DFT results

Formula, Symmetry, System, Functional, Remark, Result
B2 MnZn, -, -, r²SCAN, without LO-TO splitting, highest phonon wavenumber at q = 0 (without LO–TO splitting) 215 cm^-1
rhombohedral Sb₂Se₂Te, "R-3m, rhombohedral", -, mTASK, -, computed bandgap energy 0.7 eV
LaTi2GaC, P4/mmm, -, HSE, -, magnetic moment per atom 0.4 Bohr magnetons per atom
cubic F₆ScY, "Fm-3m, cubic", constrained to the YGaF₆ lattice, HSE, -, computed bandgap energy 9.8 eV
cubic Li₃Tl, "Fm-3m, cubic", P = 4.5 GPa, rVV10, without LO-TO splitting, highest phonon wavenumber at q = 0 (without LO–TO splitting) 387 cm^-1
tetragonal Br₅ITl₂Zr, "I4mm, tetragonal", constrained to the Cs₂ZrBr₅I lattice, r²SCAN, -, computed bandgap energy 2.4 eV
Ta2ZrWC2, P3m1, -, GGA-PBEsol, doubtful, phonon contribution to the basal-plane electrical resistivity at 300 K 44.77 μΩ cm; phonon-limited resistivity along the c axis at 300 K 67.95 μΩ cm; electron-phonon coupling strength λ 0.200; mean free path of electrons at 300 K 9.404 nm
rhombohedral Ca3SiO5, R3m, -, GGA-PBEsol, -, static dielectric constant κ 10
tetragonal Ag₄BC, "P4/mmm, tetragonal", -, r²SCAN+rVV10, -, DOS within ~0.4 eV of E_F 0.455 states/eV per atom
NaCl-type CdS, -, [110] axis strained uniaxially by -0.5%, N12, -, strain energy 0.210 meV atom⁻¹; uniaxial stress (tension positive) -0.462 GPa
rhombohedral As₃Ga₇P₂Sb₂, "R3m, rhombohedral", -, GGA-PBEsol, doubtful, κ_L along the c axis at 300 K 10.10 W/(m·K)
monoclinic Rb₂S₄SnTh, "P2/m, monoclinic", -, PET-MAD-S 1.6 (machine-learned potential), -, E_form -1.6 eV/atom